First-principles data

At the r2SCAN+SOC level, intermetallic Nb4Pt(100) surface (Fmmm) (5.2-Å-thick slab) shows a theoretical E_gap of 0.00 eV. According to PBEsol+D3(BJ), SrBiBS4(110) surface (C2/m) (11.2-Å-thick slab) has a theoretical E_gap of 1.97 eV. According to HSE06, Ge2SbTe2Se (Pm) has a theoretical E_gap of 0.00 eV. At the HSE06 level, a two-dimensional (2D) nanosheet of ordered ScAsS0.5Te2.5 shows a theoretical E_gap of 0.81 eV. According to HSE06, D019 Co3Pt(0001) surface (6.1-Å-thick slab) has a theoretical E_gap of 0.00 eV. According to GGA-PBEsol, the (110) surface of VPd5Cu4 (P4/mmm) (8.5 Å film) has a theoretical E_gap of 0.00 eV. According to HISS, a (010) film of TaPd6Cu5 (about 12 Å thick ({110} on the underlying tetragonal axes), with Ag for the outermost Cu) has a theoretical E_gap of 0.00 eV. According to GW (G0W0 from r2SCAN), the barium lanthanum copper sulfide BaLaCuS3 (Cmcm) has a theoretical E_gap of 2.04 eV. At the GGA-PBEsol level, intermetallic Pd5Al6(110) surface (C2/m) (11.0-Å-thick slab) shows a theoretical E_gap of 0.00 eV. According to r²SCAN, intermetallic ZnCu (Fd-3m) has a theoretical E_gap of 0.00 eV. As measured, ZnCu (Pm-3m) has a band gap of 0 eV (metallic, no gap). According to HSEsol, W2Mn4GeSi (P4/mmm) has a theoretical E_gap of 0.00 eV. At the OFR2 level, intermetallic TaTiMoPt (I4/mmm) shows a theoretical E_gap of 0.00 eV.